InSc3O6 in Pm, no. 6 by PET-OMAD-S+D3(BJ) (machine-learned potential) → atomic volume 12.2 Å³ per atom
Co2Ni3Si10 in Immm, no. 71, +3% uniaxial strain along [100] by LDA → calculated band gap E_g 0.00 eV
phenacite-type Ge3N4, -3% biaxial strain in the (0001) plane by GGA-PBE → calculated band gap E_g 2.38 eV
Zn2STe in P3m1, no. 156, +1.12% shear strain between [1-100] and [11-20] by RPBE+D3 → CBM effective mass 0.13 m_0